gaseous TiEt3 was studied in ωB97M-V//PBE0-D3(BJ), where its spin multiplicity of the lowest-energy spin state equals 2.

gaseous Ru(allyl)Br(CO)2⁺ (cation of: (allyl)bromodicarbonylruthenium) was studied in ωB97M-V//ωB97X-D3(BJ), where its ground-state 2S + 1 value equals 2.

Within ωB97M-V//ωB97X-D3(BJ), gaseous CoCl2(SMe2) (name: dichloro(dimethyl sulfide)cobalt) is found to have a ground-state 2S + 1 value of 4.

gaseous FeCpH(CO) (name: carbonyl(cyclopentadienyl)hydridoiron) was studied in ωB97M-V//ωB97X-D3(BJ), where its ground-state 2S + 1 value equals 3.

Within ωB97M-V//ωB97X-D3(BJ), gaseous SrMe⁻ (anion of: methylstrontium) is found to have a ground-state 2S + 1 value of 1.

gaseous IrHF⁺ (cation of: fluorohydridoiridium) was studied in ωB97M-V//ωB97X-D3(BJ), where its ground-state 2S + 1 value equals 3.

Within ωB97M-V//ωB97X-D3(BJ), gaseous MoMeF2 (name: difluoro(methyl)molybdenum) is found to have a ground-state 2S + 1 value of 4.

Within ωB97M-V//ωB97X-D3(BJ), gaseous Ru(C2H4)(CO)3⁺ (cation of: tricarbonyl(ethylene)ruthenium) is found to have a ground-state 2S + 1 value of 2.

Within ωB97M-V//ωB97X-D3(BJ), gaseous Mo(NH2)3 (name: triamidomolybdenum) is found to have a ground-state 2S + 1 value of 4.

Within ωB97M-V//ωB97X-D3(BJ), gaseous Sb(CF3) (name: (trifluoromethyl)antimony) is found to have a ground-state 2S + 1 value of 3.

gaseous SiMe(NH2) (name: amido(methyl)silicon) was studied in ωB97M-V//ωB97X-D3(BJ), where its ground-state 2S + 1 value equals 1.

Within ωB97M-V//ωB97X-D3(BJ), gaseous AgO⁺ (cation of: silver monoxide) is found to have a ground-state 2S + 1 value of 3.